Simulation summary

We ran r2SCAN on the (110) surface plane of Pt3 Si4 Zr2 (space group Cmce, #64) (d_slab = 10.1 Å) and found that its average DOS within approximately ±0.2 eV of the Fermi level is 0.313 states/eV per atom.

When the (112̄0) surface plane of Bi1 Br6 Cs1 Sr1 (space group P312, #149) (d_slab = 11.5 Å) is calculated with HISS, the computed VBM–CBM gap is 4.08 eV.

We ran r2SCAN on Sb substituting for S (site 3 of 7) in a sheet of W5S7Se3 (1 in 14) and found that its conduction band minimum below the vacuum level is 5.39 eV.

We ran HSE03 on the (010) surface plane of As1 In3 S3 (space group Cm, #8) (d_slab = 4.0 Å) and found that its computed minimum direct energy gap is 2.149 eV.

We ran HSE06 on a neutral Se-on-Te antisite in Cu3NbSe3Te (space group R3m) (32-atom cell) and found that its computed largest eigenvalue gap in the neighborhood of the Fermi level is 1.970 eV and its computed energy gap between occupied and unoccupied states is 1.970 eV.

When the (001) surface of Ta2Mo9 (space group P-1) (13.6 Å film) is calculated with HISS+SOC, the computed VBM–CBM gap is 0.00 eV.

We ran SOGGA on Ni2 Se1 Te1 Y7 (space group Imm2, #44) (remark: doubtful: it includes the strain energy of another functional's geometry) and found that its formation enthalpy is -0.74 eV/atom.

We ran PBEsol on the (001) surface plane of Al6 Co1 Rh2 Ru3 (space group Immm, #71) (d_slab = 18.8 Å) and found that its surface energy per unit area is 2.47 J/m2.